{"formula": "wurtzite aluminium nitride", "sg": "P63mc, hexagonal", "case": "Al-site Ti, neutral, 1 unpaired electron", "xc": "HSE06 hybrid DFT", "distance from Ti to N (the nearest N) [Å]": 1.95, "stretching force constant between Ti and N (the nearest N) [eV/Å²]": 10.9, "distance from Ti to N (the 2nd to 3rd nearest N) [Å]": 1.99, "stretching force constant between Ti and N (the 2nd to 3rd nearest N) [eV/Å²]": 7.9}